First-principles data

Compound	Case	Method	Remark	Result
indium gallium oxide (amorphous, 1 In per 5 Ga)	free of defects	HSE06 ΔSCF on r²SCAN geometries	such values missed their lab check; a learned potential made the glass	change in the mean binding-energy difference O 1s less Ga 2p (relative to crystalline β-Ga2O3, mean over 8 quenched samples) -0.15 eV; change in the mean binding-energy difference O 1s less Ga 2p (relative to crystalline β-Ga2O3, lowest of 8 quenched samples) -0.19 eV; change in the mean binding-energy difference O 1s less Ga 2p (relative to crystalline β-Ga2O3, highest of 8 quenched samples) -0.11 eV; scatter (1σ) of the change in the mean binding-energy difference O 1s less Ga 2p (over 8 quenched samples) 0.03 eV; change in the mean binding-energy difference O 1s less In 3d (relative to crystalline In2O3, mean over 8 quenched samples) 0.26 eV; change in the mean binding-energy difference O 1s less In 3d (relative to crystalline In2O3, lowest of 8 quenched samples) 0.09 eV
amorphous Ga-Zn oxide (Ga:Zn = 1:1)	defect-free, quenched sample 7	HSE06 ΔSCF on r²SCAN geometries	such values missed their lab check; a learned potential made the glass	change in the mean binding-energy difference O 1s less Ga 2p (relative to crystalline β-Ga2O3) -0.14 eV; change in the mean binding-energy difference O 1s less Zn 2p (relative to crystalline ZnO) -0.27 eV